We ran r2SCAN on Fe migration by the interstitial mechanism in AlAs (zinc-blende, charge +1, unpaired electrons: 3) and found that its migration barrier (in all three dimensions) is 0.59 eV.
We ran r²SCAN with HSE06 band edges on a C-on-O substitution (CO) in wolframite-type magnesium molybdate (4g site at (0.28, 0.39, 0.06)) (remark: further charges may be stable) and found that its transition level above valence band (+1/0) is 3.27 eV and its transition level below conduction band (+1/0) is 0.68 eV.